PBEsol predicts that SnMnTl$_{2}$Te$_{4}$(100) (#121) (t$_{film}$ = 4.2 Å) (remark: not the ground state) has a surface energy of 0.2 J/m2.

PBEsol gives Cu$_{6}$Pt$_{2}$Mn(001) (#12) (t$_{film}$ = 11.1 Å) (remark: not the ground state) a surface energy of 1.9 J/m2.